Calculated properties

tetragonal SrTiO₃, substitutional rhenium impurity at the titanium site, charge +2, spin 1/2, about C1 symmetry, nucleus: Sr with 12 O at 2.64 to 2.94 Å, 3.43 Å from the atom with the most spin by DFT-HSE06 (remark: some of the distortion may be the host's own) => ⁸⁷Sr QCC (eQV_zz/h) 9.08 MHz, electric field gradient asymmetry parameter 0.75, spin-up minus spin-down electron count in the atom's Voronoi cell 0.001 electrons, d-projected spin magnetization within the atom's PAW sphere 0.001 electrons